We ran LDA on Sr2AsI (space group No. 166) and found that its calculated minimum direct energy gap is 1.557 eV. When TlHF2 (space group No. 194) is calculated with PBEsol (remark: without LO-TO splitting), the highest-frequency Γ mode without LO–TO splitting is 2007 cm^-1. When MnNi7 (space group No. 229) (in the unit cell of MnFe7) is calculated with PBEsol, the average distance from each atom to its closest neighbor is 2.411 Å and the Ni-site bond length averaged over the 8 nearest neighbours is 2.411 Å. When Sc5Mn4Cu (space group No. 123) is calculated with PBEsol+SOC, the DOS near E_F (about ±0.2 eV) is 1.318 states/eV per atom, the max. atomic spin moment m_s is 2.239 μB and the largest orbital moment magnitude on any atom is 0.023 μB.